DFT results

r²SCAN gives the (10-10) surface of C14 TiCr2 (space group P63/mmc) (ending in Ti2Cr over 2 Cr) an E_vac − E_F of 3.98 eV.
r²SCAN predicts that the (100) surface of ZrCu2Zn (space group Fm-3m) (ending in half a plane of Cu over ZrZn) has an E_vac − E_F of 4.32 eV.
r²SCAN gives the (211) surface of La4Ge3 (space group I-43d) (ending in half a plane of La over La and Ge) an E_vac − E_F of 2.59 eV.
r2SCAN+rVV10 predicts that the InAgSe2 (0001) surface (space group P3m1) (outermost layer Ag, subsurface Se) has an E_vac − E_F of 4.18 eV.
r²SCAN predicts that the (103) surface of CaIr2Si2 (space group I4/mmm) (ending in Ir over Si) has an E_vac − E_F of 4.12 eV.
r²SCAN gives the Ni2ScSi2 (001) surface (space group I4/mmm) (outermost layer half a layer of Sc, subsurface Si) an E_vac − E_F of 3.36 eV.
r²SCAN gives the Ga2CoSc (001) surface (space group Cmcm) (outermost layer Ga, subsurface ScCo) an E_vac − E_F of 4.45 eV.
r²SCAN predicts that the Sc3S4 (100) surface (space group C2/m) (outermost layer half a layer of Sc, subsurface 2 S) has an E_vac − E_F of 2.09 eV.
r2SCAN+U predicts that the TaTi15O32 (201) surface (space group P-4m2) (outermost layer 8 O, subsurface Ti7Ta) has an E_vac − E_F of 4.22 eV.
r2SCAN+rVV10 predicts that the Bi3Sn (11-20) surface (space group R-3m) (outermost layer 2 Bi, subsurface SnBi) has an E_vac − E_F of 4.19 eV.
r²SCAN predicts that the (001) surface of AgPtAsS2 (space group Cmc21) (ending in As over AgPt) has an E_vac − E_F of 5.07 eV.
r²SCAN gives the CuScSi (10-10) surface (space group P-62m) (outermost layer Cu, subsurface Si) an E_vac − E_F of 4.42 eV.